DFT results

| crystal | case | functional | remark | result |
|---|---|---|---|---|
| amorphous HfO2 with 6.7 OH/nm² | reaction O-H* + Y(MeCp)3 → O-Y(MeCp)2* + MeCpH (Y(MeCp)3 = tris(methylcyclopentadienyl)yttrium) at a full inhibitor layer of butanethiol (bound by BuSH + OH* → C4H9S* + H2O; 3.3 per nm²), less one molecule per cell,, slab cell with a surface area of 1.19 nm² | r2SCAN+rVV10 | an unconfirmed saddle; one patch of a glass that a learned potential made | interatomic distance between the reacting hydrogen and carbon atoms at the transition state 1.31 angstrom; interatomic distance between the reacting yttrium and oxygen atoms at the transition state 2.20 angstrom; interatomic distance between the reacting oxygen and hydrogen atoms at the transition state 1.37 angstrom; reacting Y-C distance at the transition state, shortest of 5 2.82 angstrom; rTS(Y–C), longest of 5 reacting contacts 3.19 angstrom |
| bare TiN(100) surface | reaction NiCp2 → Ni(C5H5)* + C5H5* (NiCp2 = bis(cyclopentadienyl)nickel), slab cell with a surface area of 1.16 nm² | RPBE//r2SCAN+rVV10 | r2SCAN+rVV10 missed its lab check on barriers; from a constrained structure, not a true saddle; the adsorbed molecule has a nearly broken bond | surface reaction barrier starting from the adsorbed state 0.28 eV |
| bare W(110) | H2 adsorbed on a full inhibitor layer of benzenethiol (bound by PhSH → C6H5S* + ½ H2; 2.0 per nm²), 1.48 nm² cell | optB88-vdW//r2SCAN+rVV10 | r2SCAN+rVV10 missed its lab check on layers' densities and losses | energy change on adsorption of the intact molecule (negative if bound) -0.08 eV |
| amorphous SiO2 with 4.1 OH/nm² | TiI4 adsorbed on a full inhibitor layer of (dimethylamino)trimethylsilane (bound by SiMe3(NMe2) + H* → SiC3H9* + C2H7N; 2.8 per nm²), slab cell with a surface area of 1.45 nm² | transition-state theory on optB88-vdW//r2SCAN+rVV10 | not checked against measurements; one patch of a glass that a learned potential made; the slab has a lower form; with estimated vibrations | log10 k_des (k_des in s⁻¹) for desorption of the intact molecule at 250 °C 12.6 |